compound & space group & case & theory & remark & result & experimental value \\
\hline
Ti₃Cu₂O & P4₁32 & neutral vacant Cu site (VCu), 24-atom simulation cell, with respect to the elemental phases & LDA & doubtful: it includes the strain energy of another functional's geometry & defect formation enthalpy ΔHf 2.31 eV & - \\
U₂N₂Te & I4/mmm & O on the N site (ON), 1 in every 10 substituted & HSE06 & - & total spin moment per cell 21 Bohr magnetons; maximum local spin moment 1.733 Bohr magnetons & - \\
TaMoReSe₆ & Cm & 2D slab, 3L & r2SCAN+rVV10 & doubtful & ionization potential 5.06 eV & - \\
CaAuAl(100) surface & P4/nmm & 6.4 Å thick film & r²SCAN & - & average nearest-neighbor distance ⟨dNN⟩ 2.751 Å; geometric slab thickness excluding atomic radii 4.289 Å; smallest interatomic separation 2.561 Å & - \\
alpha-cristobalite SiO2 & P41212 & (101) surface, 4.1 Å film & r²SCAN & - & surface energy γ 0.61 J/m^2 & SiO2 (phase not stated): mean surface energy = 0.307 J/m² (silica) \\
CaMgY2 & P4/mmm & - & GGA-PBEsol & - & volume 31.0 Å^3/atom & - \\
InGaAl2N4 & P-42c & neutral Al vacancy (site 1 of 2), 32-atom cell & r²SCAN & - & mean radial shift ⟨Δr⟩ of the defect's first neighbours (negative if inward) 0.232 Å; maximum atomic displacement in the host lattice 0.234 Å & - \\
HfPtS₄ & P3̄m1 & neutral vacant Pt site (VPt), 24-atom simulation cell, with respect to the elemental phases & r2SCAN+D3(BJ) & - & defect formation enthalpy ΔHf 4.13 eV & - \\
Hf₄Co₇Ge₆ & Im3̄m & Pt on the Ge site (PtGe), 1 in every 12 substituted & optB88-vdW & - & density of states within about 0.4 eV of the Fermi energy 0.510 states/eV per atom & - \\
Sn₆SiO₈ & F4̄3m & Bi on the Sn site (BiSn), 16.7% Bi substitution & r²SCAN & - & calculated width of the largest electronic gap close to EF 0.310 eV; calculated E_LUMO − E_HOMO 0.069 eV & - \\
Zr₃NiSi₃ & C2/m & - & r²SCAN & - & a 9.859 Å; cell length b 3.849 Å; c-axis lattice parameter 12.95 Å; cell angle beta (conventional cell) 110.1 deg & - \\
V5Ru6Zn & Cmmm & (010) surface, 18.9 Å film & LDA & doubtful: it includes the strain energy of another functional's geometry & surface energy γ 3.26 J/m^2 & - \\
Zr₆CuAs₂ & P6̄2m & - & PET-OMAD-S (machine-learned potential) & - & bulk elastic modulus 116 GPa & - \\
Hf4TaN4 & I4/m & (001) surface, 9.1 Å film & r²SCAN & - & surface energy γ 1.77 J/m^2 & - \\
Y₄Ag₂InGa(112̄0) surface & R3̄m & 10.2 Å thick film & r²SCAN & - & work function 3.63 eV & - \\
InAl₂NP₂ & Imm2 & - & HSE06 & - & volume 18.2 Å^3/atom & - \\
KZn₂BO₃Br₂ & R32 & Sb on the Zn site (SbZn), 1 in every 14 substituted & r²SCAN & - & total spin moment per cell 1 Bohr magnetons; maximum local spin moment 0.204 Bohr magnetons & - \\
Sr3Bi2S4Te2 & R-3m & neutral Bi-on-Te antisite, 33-atom cell, from the pure elements & HSE06+D3(BJ) & doubtful: it includes the strain energy of another functional's geometry & defect formation enthalpy ΔHf 1.49 eV & - \\
SrRh₂O₆(112̄0) surface & P3̄1m & 7.8 Å thick film & r²SCAN & - & average nearest-neighbor distance ⟨dNN⟩ 1.928 Å; geometric slab thickness excluding atomic radii 6.993 Å; smallest interatomic separation 1.752 Å & - \\
Zr₂PbC MAX phase & - & neutral antisite Zr on the Pb sublattice (ZrPb), 32 atoms per supercell & HSE06 & - & density of states within about 0.4 eV of the Fermi energy 0.417 states/eV per atom & - \\
K₂MnF₅ & P4/mmm & - & GGA-PBEsol & not the ground state & formation enthalpy -2.67 eV per atom & - \\
orthorhombic InS & - & Be on the S site (BeS), 1 in every 16 substituted & r²SCAN & - & substitution energy 3.48 eV & - \\
TiSnS4 & P21/c & - & PET-OMAD-S (machine-learned potential) & - & modulus of rigidity (Hill average) 36.47 GPa; VRH Young's modulus 95.87 GPa; Poisson's ratio νH in the Hill approximation 0.314; speed of sound (longitudinal, polycrystalline) 5.586 km s⁻¹; polycrystalline transverse sound velocity 2.907 km s⁻¹; ΘD (elastic) 363.6 K & - \\
Ca₂MnV₂O₈ & C2/m & - & PET-OMat-S (machine-learned potential) & - & volume 12.3 Å^3/atom & - \\